According to r2SCAN+rVV10, BiP [C2/m] has an average Bader volume of Bi of 31.9 Å³ and an average Bader volume of P of 22.3 Å³.
At the r2SCAN+rVV10 level, Sr3PbCl8 [I4/mmm] shows an average Bader volume of Sr of 18.6 Å³, an average Bader volume of Pb of 23.3 Å³ and an average Bader volume of Cl of 31.1 Å³.
According to r2SCAN+rVV10, CsTaI6 [C2/c] has an average Bader volume of Cs of 39.3 Å³, an average Bader volume of Ta of 14.3 Å³ and an average Bader volume of I of 45.0 Å³.
At the r2SCAN meta-GGA level, Zr4C2BiSb [P-6m2] shows an average Bader volume of Zr of 14.1 Å³, an average Bader volume of C of 15.6 Å³, an average Bader volume of Bi of 30.8 Å³ and an average Bader volume of Sb of 28.9 Å³.
At the r2SCAN+rVV10 level, C2H6O6P2Pu [P2_1/c] shows an average Bader volume of Pu of 16.4 Å³, an average Bader volume of H of 6.7 Å³, an average Bader volume of C of 12.7 Å³, an average Bader volume of P of 3.4 Å³ and an average Bader volume of O of 17.5 Å³.
At the r2SCAN+rVV10 level, ordered TlI0.2Br0.8 [I4/mmm] shows an average Bader volume of Tl of 33.2 Å³, an average Bader volume of I of 46.6 Å³ and an average Bader volume of Br of 39.9 Å³.
At the r2SCAN+rVV10 level, SrSnSb2 [I4/mcm] shows an average Bader volume of Sr of 20.5 Å³, an average Bader volume of Sn of 26.3 Å³ and an average Bader volume of Sb of 38.7 Å³.
According to r2SCAN meta-GGA, Ba2Zn3Al5 [P-4m2] has an average Bader volume of Ba of 26.5 Å³, an average Bader volume of Zn of 22.3 Å³ and an average Bader volume of Al of 21.5 Å³.
At the r2SCAN meta-GGA level, LaY5Ag6 [Cmmm] shows an average Bader volume of La of 23.9 Å³, an average Bader volume of Y of 17.4 Å³ and an average Bader volume of Ag of 30.4 Å³.
At the r2SCAN+rVV10 level, RbNaHfCl6 [P-31c] shows an average Bader volume of Rb of 28.9 Å³, an average Bader volume of Na of 9.1 Å³, an average Bader volume of Hf of 11.4 Å³ and an average Bader volume of Cl of 35.3 Å³.
At the r2SCAN meta-GGA level, ZrTiSe3 [C2/m] shows an average Bader volume of Zr of 13.8 Å³, an average Bader volume of Ti of 10.8 Å³ and an average Bader volume of Se of 29.0 Å³.
According to r2SCAN meta-GGA, Sr2Pd2Ge3 [Cmcm] has an average Bader volume of Sr of 18.1 Å³, an average Bader volume of Pd of 21.4 Å³ and an average Bader volume of Ge of 23.8 Å³.
At the r2SCAN meta-GGA level, La2NiAu [Pmn2_1] shows an average Bader volume of La of 24.1 Å³, an average Bader volume of Ni of 23.3 Å³ and an average Bader volume of Au of 29.9 Å³.
At the r2SCAN+rVV10 level, C2H3ClCu2N4S [C2/c] shows an average Bader volume of Cu of 13.7 Å³, an average Bader volume of C of 9.2 Å³, an average Bader volume of N of 11.6 Å³, an average Bader volume of H of 5.9 Å³, an average Bader volume of S of 23.4 Å³ and an average Bader volume of Cl of 28.3 Å³.
According to r2SCAN meta-GGA, Zr6Rh7Al16 [Fm-3m] has an average Bader volume of Zr of 16.2 Å³, an average Bader volume of Rh of 31.9 Å³ and an average Bader volume of Al of 8.9 Å³.
At the r2SCAN meta-GGA level, Sc8ZnGa2 [C2/m] shows an average Bader volume of Sc of 15.8 Å³, an average Bader volume of Zn of 37.5 Å³ and an average Bader volume of Ga of 35.9 Å³.
At the r2SCAN meta-GGA level, Cr3Si-type Mo3Al shows an average Bader volume of Mo of 17.3 Å³ and an average Bader volume of Al of 8.7 Å³.
According to r2SCAN+U, Cr3O(PO4)3 [P21/m] has an average Bader volume of Cr of 7.6 Å³, an average Bader volume of P of 2.8 Å³ and an average Bader volume of O of 15.0 Å³.
According to r2SCAN+rVV10, Cs4HClF2 [P2/m] has an average Bader volume of Cs of 38.2 Å³, an average Bader volume of H of 22.6 Å³, an average Bader volume of Cl of 36.0 Å³ and an average Bader volume of F of 18.5 Å³.
According to r2SCAN meta-GGA, La6RhPt5 [C2/m] has an average Bader volume of La of 21.8 Å³, an average Bader volume of Rh of 29.9 Å³ and an average Bader volume of Pt of 32.0 Å³.
According to r2SCAN+rVV10, K2Li2PuSe4 [C2/m] has an average Bader volume of K of 22.0 Å³, an average Bader volume of Li of 3.6 Å³, an average Bader volume of Pu of 20.1 Å³ and an average Bader volume of Se of 39.8 Å³.
According to r2SCAN meta-GGA, KBe2ScF8 [C2/m] has an average Bader volume of K of 20.9 Å³, an average Bader volume of Be of 1.3 Å³, an average Bader volume of Sc of 8.1 Å³ and an average Bader volume of F of 16.3 Å³.
According to r2SCAN meta-GGA, Sc3CuGa3Ge2 [P-62m] has an average Bader volume of Sc of 11.7 Å³, an average Bader volume of Cu of 15.9 Å³, an average Bader volume of Ga of 18.0 Å³ and an average Bader volume of Ge of 24.7 Å³.
According to r2SCAN meta-GGA, K2Ca(SO4)2 [R-3m] has an average Bader volume of K of 17.2 Å³, an average Bader volume of Ca of 12.6 Å³, an average Bader volume of S of 3.4 Å³ and an average Bader volume of O of 14.7 Å³.